Computed values

At the DFT-r2SCAN level, an additional Ar atom in a-WSi$_{2}$ (mean over cells) (remark: not checked against measurements; a site's energy may be too low, if the glass itself settled; a cell of the glass isn't fully settled; the settled glass's own saddles weren't calculated, which makes the barrier unsure; a most stable site has a host atom moved to another place, and a lower one may have been missed; the chain of hops may not join up in DFT; a learned potential made the glass) shows a zero-point correction to the activation energy of diffusion of -0.01 eV.